We ran PET-OMAD-S (machine-learned potential) on In$_9$GaPb$_2$ [Pmmm, no. 47] (remark: doubtful: it relaxed to a cell whose proportions differ from the given one's by over 8%) and found that its modulus of rigidity (Hill average) is 5.19 GPa, its aggregate Young's modulus Y (VRH) is 14.93 GPa, its maximum zone-centre vibrational frequency of the computational cell is 109.5 1/cm, its polycrystalline Poisson's ratio ν (Hill average) is 0.440, its speed of sound (longitudinal, polycrystalline) is 2.445 km/s and its polycrystalline shear wave velocity is 0.800 km/s.

When CrNi$_5$ [P$\bar{6}$2m, no. 189] is calculated with SevenNet-l3i5 (machine-learned potential), the modulus of rigidity (Hill average) is 79.69 GPa, the aggregate Young's modulus Y (VRH) is 214.9 GPa, the C$_{11}$ is 343.9 GPa, the C$_{12}$ is 184.4 GPa, the C$_{13}$ is 163.8 GPa and the C$_{33}$ is 414.2 GPa.